Computed values

compound & symmetry & case & functional & remark & temperature of complete disorder from a cluster expansion fitted to a machine-learned potential and scaled to DFT [K] \\
\hline
Zn$_{2}$MgTh & Fm$\bar{3}$m, No. 225 & pair: Mg Zn & PET-MAD scaled to r2SCAN, in a cluster expansion on structures that the potential relaxed and DFT didn't & or higher & 4000 \\